DFT results

1. CaAl2ZrO6 (calcium aluminum zirconium oxide) [I-42m], under an applied pressure of 5 GPa: PBEsol unit-cell parameter a 5.087 Å, lattice parameter c 7.353 Å, density 4.908 g/cm³, mean nearest-neighbor separation 1.936 Å
2. V2RuCoSi2 [R-3m], -1.5% biaxial strain in the (0001) plane: PBEsol unit-cell parameter a 3.713 Å, lattice parameter c 21.20 Å, density 6.259 g/cm³, mean nearest-neighbor separation 2.379 Å, shortest Ru nearest-neighbour distance 2.423 Å, longest Ru–neighbour distance in the first coordination sphere 2.579 Å
3. NiAl (nickel monoaluminide) [R-3m], under biaxial strain of +3% in the (0001) plane: PBEsol unit-cell parameter a 2.782 Å, lattice parameter c 11.40 Å, density 5.584 g/cm³, mean nearest-neighbor separation 2.489 Å, shortest Al nearest-neighbour distance 2.489 Å, longest Al–neighbour distance in the first coordination sphere 2.782 Å [measured: unstrained NiAl (Pm-3m): density = 5.86 g/cm³]
4. W3MoS4Te4 [P3m1], under biaxial strain of +2% in the (0001) plane: rev-vdW-DF2 unit-cell parameter a 3.411 Å, lattice parameter c 26.21 Å, density 8.090 g/cm³, mean nearest-neighbor separation 2.570 Å, shortest Mo nearest-neighbour distance 2.448 Å, longest Mo–neighbour distance in the first coordination sphere 2.730 Å
5. intermetallic Fe3PtNi2 [C2/m], under biaxial strain of +3% in the (001) plane: PBE unit-cell parameter a 8.464 Å, lattice constant b 3.751 Å, lattice parameter c 5.112 Å, density 10.56 g/cm³, mean nearest-neighbor separation 2.516 Å, shortest Fe nearest-neighbour distance 2.497 Å
6. Sr2TiN2Br2 [I4/mmm], [001] axis strained uniaxially by -1.6%: PBEsol unit-cell parameter a 4.113 Å, lattice parameter c 15.96 Å, density 5.056 g/cm³, mean nearest-neighbor separation 2.426 Å, shortest N nearest-neighbour distance 2.056 Å, longest N–neighbour distance in the first coordination sphere 2.056 Å
7. intermetallic Ru5CuAl6 [Cmmm]: PBEsol unit-cell parameter a 5.953 Å, lattice constant b 17.70 Å, lattice parameter c 3.002 Å, density 7.673 g/cm³, mean nearest-neighbor separation 2.550 Å, shortest Al nearest-neighbour distance 2.536 Å
8. ordered W0.8Mo0.2N [P-6m2]: r2SCAN unit-cell parameter a 2.858 Å, lattice parameter c 14.47 Å, density 14.62 g/cm³, mean nearest-neighbor separation 2.180 Å, shortest W nearest-neighbour distance 2.150 Å, longest W–neighbour distance in the first coordination sphere 2.203 Å
9. HfZr2N3 (hafnium zirconium nitride) [P-3m1], under biaxial strain of +2% in the (0001) plane: PBE unit-cell parameter a 3.298 Å, lattice parameter c 15.62 Å, density 9.096 g/cm³, mean nearest-neighbor separation 2.291 Å, shortest Hf nearest-neighbour distance 2.269 Å, longest Hf–neighbour distance in the first coordination sphere 2.280 Å
10. K2PbSiTe4 [C2/m], under biaxial strain of -0.75% in the (001) plane: PBE unit-cell parameter a 16.71 Å, lattice constant b 4.184 Å, lattice parameter c 7.949 Å, density 5.038 g/cm³, mean nearest-neighbor separation 3.035 Å, shortest Te nearest-neighbour distance 2.785 Å
11. CuTlSe2 [I-42d], +1.5% biaxial strain in the (001) plane: PBEsol unit-cell parameter a 5.929 Å, lattice parameter c 11.54 Å, density 6.972 g/cm³, mean nearest-neighbor separation 2.476 Å, shortest Tl nearest-neighbour distance 2.711 Å, longest Tl–neighbour distance in the first coordination sphere 2.711 Å [measured: unstrained CuTlSe2 (chalcopyrite, I-42d): density = 7.08 g/cm³; unstrained CuTlSe2 (chalcopyrite, L.T., I-42d): a = 5.844, c = 11.65 Å (298 K)]
12. intermetallic CaMg14Nb [P-6m2]: PBEsol unit-cell parameter a 6.419 Å, lattice parameter c 10.17 Å, density 2.165 g/cm³, mean nearest-neighbor separation 3.060 Å
13. ordered LiCl0.75Br0.25 [Cmmm], [100] axis strained uniaxially by -2%: PBE unit-cell parameter a 7.264 Å, lattice constant b 10.56 Å, lattice parameter c 3.715 Å, density 2.495 g/cm³, mean nearest-neighbor separation 2.586 Å, shortest Cl nearest-neighbour distance 2.550 Å
14. Pb2Sn2SeSTe2 [Pm]: PBE unit-cell parameter a 7.670 Å, lattice constant b 4.425 Å, lattice parameter c 7.740 Å, density 6.820 g/cm³, mean nearest-neighbor separation 3.023 Å, angle β between the conventional lattice vectors a and c 109.3 deg
15. AgCuPdSn [R3m], at 9 GPa: r2SCAN unit-cell parameter a 4.420 Å, lattice parameter c 21.73 Å, density 10.75 g/cm³, mean nearest-neighbor separation 2.616 Å, shortest Ag nearest-neighbour distance 2.560 Å, longest Ag–neighbour distance in the first coordination sphere 3.318 Å
16. LiSb2 (lithium antimonide) [Cmcm], under biaxial strain of +1.5% in the (100) plane: PBEsol unit-cell parameter a 3.989 Å, lattice constant b 16.95 Å, lattice parameter c 4.236 Å, density 5.809 g/cm³, mean nearest-neighbor separation 2.974 Å, shortest Li nearest-neighbour distance 2.915 Å